Simulation summary

According to rev-vdW-DF2, CF2 on an otherwise clean Ru(10-10) surface (non-dissociative adsorption, θ = 1.09 nm⁻²) (remark: at best metastable, as a reacted form is lower in r2SCAN+rVV10) has a min. d(C–Ru), adsorbate C to surface Ru of 2.07 Å.